[LDA] B6P2AsSb3 in P3m1, neutral P-on-As antisite, 48-atom cell, from the pure elements (remark: doubtful: it includes the strain energy of another functional's geometry): defect formation enthalpy ΔHf = -0.47 eV